DFT results

Task: estimate the r²SCAN+SOC result for WB2 [Pmmn, #59].
Answer: ΔH_f -0.34 eV/atom

Task: estimate the TM result for AlTiC [P4/nmm, #129].
Answer: ΔH_f -0.52 eV/atom

Q: What does HSE06 give for Ga3RhBa [I4mm, #107] (remark: doubtful: it includes the strain energy of another functional's geometry)?
A: The ΔH_f is -0.57 eV/atom.

Task: estimate the r²SCAN result for Cu2ScYO2S2 [P4mm, #99].
Answer: ΔH_f -2.18 eV/atom

Q: What does optB86b-vdW give for CoC2N2SeS [Cm] (remark: doubtful: it includes the strain energy of another functional's geometry)?
A: The ΔH_f is 0.24 eV/atom.

Q: What does rev-vdW-DF2 give for PbSr4Se5 [I4/m, #87] (remark: doubtful: it includes the strain energy of another functional's geometry)?
A: The ΔH_f is -1.82 eV/atom.

Task: estimate the r²SCAN result for K2AuCoO4 [Pm].
Answer: ΔH_f -1.19 eV/atom

Task: estimate the PBEsol result for MoNa2O2Te2 [C2/c, #15].
Answer: ΔH_f -1.14 eV/atom

Q: What does vdW-DF2 give for Ag2AuSc [P4mm, #99]?
A: The ΔH_f is -0.39 eV/atom.

Q: What does LDA give for PtCoSe4 [P2/m, #10] (remark: doubtful: it includes the strain energy of another functional's geometry)?
A: The ΔH_f is -0.39 eV/atom.

Task: estimate the PBEsol result for MgCdHf2O6 [Amm2].
Answer: ΔH_f -2.74 eV/atom

Task: estimate the optB88-vdW result for IrLa2Te [R-3m, #166].
Answer: ΔH_f -1.19 eV/atom